Simulation summary

| Compound | Space group | System | Functional | Remark | Result |
|---|---|---|---|---|---|
| Al(CH3)2–H bond-breaking step AlH(CH3)2* → Al(CH3)2* + H* on Al-terminated Al3Ti(110) with 8.6 CH3 nm⁻² preadsorbed | - | A = 1.4 nm² | RPBE//rev-vdW-DF2 | this method puts whole depositions too far uphill; an adsorbed state may be short-lived; the layer rearranges into a lower form than its reference; the surface itself rearranges; the layer has a lower arrangement that the search missed; the layer is metastable | reaction energy (each species adsorbed separately) 2.79 eV |
| reactant complex of the gas-phase ligand exchange WH2Cp2 + AlI3 → WHCp2I + AlHI2 | - | multiplicity = 1 | PBE0-D3(BJ)//ωB97X-D3(BJ) | not checked against measurements | enthalpy at 298 K relative to the separated reactants -149.1 kJ/mol |
| magnesium oxide (MgO) | - | Na on the Mg site next to B on the Mg site, charge +1, spin 1/2, about C1 symmetry, nucleus: O with 6 Mg at 2.10 to 2.17 Å, 2.68 Å from the atom with the most spin | r2SCAN on HSE06 geometries | in a test radical the isotropic part was over 25% off the all-electron value | isotropic ¹⁷O hyperfine coupling a -23.6 MHz; axial ¹⁷O hyperfine coupling b (A∥ = a + 2b) -24.3 MHz |
| one iridium atom incorporated on the cobalt sublattice of CoSi at 3.0 Å below the Co/Si-terminated (100) face | - | - | RPBE on rescaled rev-vdW-DF2 geometries | the same calculation in rev-vdW-DF2 missed its lab check on pure metals; the clean slab may be magnetic | substitution energy (Ir taken from solid Ir, Co returned to ferromagnetic solid Co) 0.09 eV |
| AlN(0001), with three F for every four top Al atoms | - | C atom (bonded to 3 H and Ga) of intact adsorbed GaMe3, coverage 1.00 per nm² | r2SCAN ΔSCF on r2SCAN+rVV10 geometries | its lab check passed, but had no case like this; the slab has an unscreened polarization field; the slab's own field lowers the top's lines by roughly 0.55 eV against the substrate's; at best metastable, as a reacted form is lower; a bond of the surface opens | core-level C 1s binding energy (from the vacuum level of the adsorbate-free surface, calibrated to one measured line) 289.53 eV |
| tantalum nitride (TaN) | P-6m2, #187 | WC-type, (11-20)[0001] shear, other stress components relaxed | r²SCAN | past the first instability in r2SCAN | distance between the Ta-N neighbours that the load stretches most (at 17.5% shear strain) 2.443 Å; distance between the Ta-N neighbours that the load stretches most (at 21% shear strain) 2.495 Å; distance between the Ta-N neighbours that the load stretches most (at 24.5% shear strain) 2.549 Å; distance between the Ta-N neighbours that the load stretches most (at 28% shear strain) 2.603 Å |
| O vacancy with 2 N in place of 2 O beside it near the interface of monoclinic HfO2(001) on amorphous SiO2 | - | m-HfO2 side of interface 1, defect-interface separation 0.2 Å | r²SCAN | one site in one model; a metastable level in HSE06; involves a charge at which two N have bonded as N2 or its anion; the defect moves or rebonds away from this site; includes a wider rearrangement of the stack; the same calculation in HSE06 missed its lab check | transition level above valence band of monoclinic HfO2 (+3/+2) 1.35 eV; transition level above valence band of monoclinic HfO2 (+2/+1) 1.99 eV |
| the reaction cyclo[CH2CH2CH2CH2CH2]* → cyclo[CH2CH2CH2CH2CH]* + H* on Al-terminated NiAl(100) | - | - | harmonic transition-state theory on optB88-vdW//rev-vdW-DF2 | the same calculation in rev-vdW-DF2 missed its lab check on barriers | log10 of the forward rate constant in s⁻¹ (200 °C) 4.0; log10 of the forward rate constant in s⁻¹ (300 °C) 5.3; log10 of the forward rate constant in s⁻¹ (400 °C) 6.3; log10 of the backward rate constant in s⁻¹ (300 °C, per site at unit coverages) -0.6; log10 of the reaction probability per collision from the gas (300 °C) -6.3 |